First-principles data

Ti-site-substituted PbTiO₃ in the perovskite structure (6 Zr per 8 f.u.), one quasi-random cell, stress-free, space group Cc, pseudocubic axes a ≤ b ≤ c by PBEsol on r2SCAN+rVV10 geometries (remark: not checked against measurements) -> average BEC of Pb along a 3.58 e, average Z*bb(Pb) 3.58 e, average Born effective charge of Pb along the c axis 3.45 e, average BEC of Zr along a 5.93 e, average Z*bb(Zr) 5.93 e, average Born effective charge of Zr along the c axis 5.87 e